Computed values

formula	symmetry	system	theory	remark	result
magnesium orthosilicate	#36	(001) in-plane biaxial strain of -1.2%	GGA-PBEsol	-	total energy per atom referenced to zero strain 3.036 meV per atom; mean in-plane normal stress in the tension-positive convention -4.751 GPa
GaAl2N3	#186	(0001) in-plane biaxial strain of +1%	PET-OMat-S (machine-learned potential)	-	total energy per atom referenced to zero strain 2.930 meV per atom; mean in-plane normal stress in the tension-positive convention 4.188 GPa
Fr6Se2IBr	P-6m2	-1% biaxial strain in the (0001) plane	GGA-PBEsol	-	total energy per atom referenced to zero strain 0.552 meV per atom; mean in-plane normal stress in the tension-positive convention -0.152 GPa
fluorite cerium dioxide	-	ε_biax = +1.5% in the (111) plane, all other strains zero	LAK	-	total energy per atom referenced to zero strain 6.154 meV per atom; mean in-plane normal stress in the tension-positive convention 5.442 GPa
B3N2P	#44	ε_biax = -1.5% in the (100) plane, all other strains zero	GGA-PBEsol	-	total energy per atom referenced to zero strain 8.632 meV per atom; mean in-plane normal stress in the tension-positive convention -12.26 GPa
Si4Ge3Sn	Cm	-2% biaxial strain in the (001) plane	HSE	-	total energy per atom referenced to zero strain 8.507 meV per atom; mean in-plane normal stress in the tension-positive convention -2.980 GPa
ferroelectric lithium tantalate	-	under uniaxial strain of +1.5% in the [0001] direction	GGA-PBEsol	-	total energy per atom referenced to zero strain 1.635 meV per atom; uniaxial stress (tension positive) 3.343 GPa
Sr6Bi3IBr2	#12	(001) in-plane biaxial strain of +1.5%	optB88-vdW	-	total energy per atom referenced to zero strain 2.494 meV per atom; mean in-plane normal stress in the tension-positive convention 0.658 GPa
wurtzite aluminum arsenide	#186	under uniaxial strain of +2.4% in the [0001] direction	PET-MAD-S 1.6 (machine-learned potential)	-	total energy per atom referenced to zero strain 5.364 meV per atom; uniaxial stress (tension positive) 3.160 GPa
Ga2AlBP4	#38	under uniaxial strain of -3% in the [010] direction	LDA	-	total energy per atom referenced to zero strain 8.779 meV per atom; uniaxial stress (tension positive) -5.310 GPa
elpasolite cesium silver bismuth chloride	-	ε_biax = -2.4% in the (001) plane, all other strains zero	MACE-MPA-0 (machine-learned potential)	-	total energy per atom referenced to zero strain 6.871 meV per atom; mean in-plane normal stress in the tension-positive convention -1.497 GPa
La4Ti3O12	R-3	+2.4% biaxial strain in the (11-20) plane	GGA-PBEsol	-	total energy per atom referenced to zero strain 11.80 meV per atom; mean in-plane normal stress in the tension-positive convention 6.241 GPa
antiperovskite Ca3SnO	#221	(110) in-plane biaxial strain of +1.5%	GGA-PBEsol	-	total energy per atom referenced to zero strain 3.845 meV per atom; mean in-plane normal stress in the tension-positive convention 2.005 GPa
MgBi2Te4	#166	sheared by +2.4% between the [0001] and [1-100] axes	rVV10	-	total energy per atom referenced to zero strain 1.366 meV per atom; σ_shear 0.549 GPa
tetragonal silicon disulfide	#122	(001) in-plane biaxial strain of -0.8%	LDA	-	total energy per atom referenced to zero strain 0.162 meV per atom; mean in-plane normal stress in the tension-positive convention -0.160 GPa
Ba2V3O9	P21	+1% biaxial strain in the (001) plane	SevenNet-0 (machine-learned potential)	-	total energy per atom referenced to zero strain 0.835 meV per atom; mean in-plane normal stress in the tension-positive convention 0.822 GPa
moganite (silica)	-	(100) in-plane biaxial strain of +1.5%	TM	-	total energy per atom referenced to zero strain 0.706 meV per atom; mean in-plane normal stress in the tension-positive convention 0.994 GPa
Zn2Sn2As3Sb	#5	(001) in-plane biaxial strain of -1.6%	r²SCAN	-	total energy per atom referenced to zero strain 4.574 meV per atom; mean in-plane normal stress in the tension-positive convention -1.743 GPa
Cd3GeI8	#166	(0001) in-plane biaxial strain of +1%	LDA	-	total energy per atom referenced to zero strain 1.057 meV per atom; mean in-plane normal stress in the tension-positive convention 0.507 GPa
Cd2SeTe	#115	under uniaxial strain of -2.25% in the [001] direction	LDA	-	total energy per atom referenced to zero strain 1.218 meV per atom; uniaxial stress (tension positive) -0.559 GPa
Zr3Co	#63	sheared by +1.5% between the [010] and [001] axes	EAM (force field)	doubtful: it relaxed to a cell whose proportions differ from the given one's by over 8%	total energy per atom referenced to zero strain 0.697 meV per atom; σ_shear 0.763 GPa
sodium zinc arsenate	#82	under uniaxial strain of -1% in the [100] direction	LDA	-	total energy per atom referenced to zero strain 0.173 meV per atom; uniaxial stress (tension positive) -0.375 GPa
In4As3Sb	#160	ε_biax = -1.5% in the (0001) plane, all other strains zero	GGA-PBEsol	-	total energy per atom referenced to zero strain 5.375 meV per atom; mean in-plane normal stress in the tension-positive convention -1.994 GPa
SnSi5	#156	(0001) in-plane biaxial strain of +3%	MACE-MPA-0 (machine-learned potential)	-	total energy per atom referenced to zero strain 18.60 meV per atom; mean in-plane normal stress in the tension-positive convention 4.215 GPa
SrYAl4	#216	(110) in-plane biaxial strain of -0.5%	PET-OMAD-S (machine-learned potential)	-	total energy per atom referenced to zero strain 0.531 meV per atom; mean in-plane normal stress in the tension-positive convention -0.738 GPa
Ga3Al3TeSe2S3	#157	(0001) in-plane biaxial strain of -2%	PET-OMat-S+D3(BJ) (machine-learned potential)	-	total energy per atom referenced to zero strain 7.331 meV per atom; mean in-plane normal stress in the tension-positive convention -2.527 GPa
TaNb5As2P4	#44	(001) in-plane biaxial strain of -3%	r²SCAN	-	total energy per atom referenced to zero strain 34.85 meV per atom; mean in-plane normal stress in the tension-positive convention -11.19 GPa
MgBi4O8	#2	(001) in-plane biaxial strain of -1%	GGA-PBEsol	-	total energy per atom referenced to zero strain 1.625 meV per atom; mean in-plane normal stress in the tension-positive convention -1.753 GPa
GeSi5	Imm2	-0.75% uniaxial strain along [010]	GFN1-xTB (tight binding)	-	total energy per atom referenced to zero strain 0.470 meV per atom; uniaxial stress (tension positive) -0.901 GPa
Hf2Mn3Fe	#166	under uniaxial strain of +2% in the [0001] direction	HSE	doubtful	total energy per atom referenced to zero strain 4.220 meV per atom; uniaxial stress (tension positive) 3.619 GPa
wolframite-type scandium niobate	-	+2% axial strain along [001] at fixed cross-section	r²SCAN	-	total energy per atom referenced to zero strain 4.405 meV per atom; uniaxial stress (tension positive) 5.997 GPa
Sr2Mg3O5	#71	+1.6% axial strain along [001] at fixed cross-section	rigid-ion Morse (force field)	-	total energy per atom referenced to zero strain 2.155 meV per atom; uniaxial stress (tension positive) 3.219 GPa